Computed values

Within DFT-r2SCAN, the point defect $\mathrm{Ru_{Rh}}$ (11-fold site) in ScRh$_{6}$P$_{4}$ (P-6, #174) (substituted fraction x = 1/18) is found to have a substitution energy of 0.23 eV.
The point defect $\mathrm{Bi_{V}}$ in L12 VPd$_{3}$ (substituted fraction x = 1/8) was studied in DFT-HSE06 (remark: not the ground state; doubtful: it includes the strain energy of another functional's geometry), where its substitution energy equals -1.30 eV.
Within r2SCAN+SOC, the point defect $\mathrm{Bi_{Sn}}$ in Sr$_{2}$Rh$_{3}$Sn (R-3m, #166) (substituted fraction x = 1/4) (remark: doubtful: it includes the strain energy of another functional's geometry) is found to have a substitution energy of 0.59 eV.
The point defect $\mathrm{N_{O}}$ in BaH$_{4}$O$_{2}$Br$_{2}$ (C2/c, #15) (substituted fraction x = 1/16) was studied in SevenNet-l3i5 (machine-learned potential), where its substitution energy equals 4.05 eV.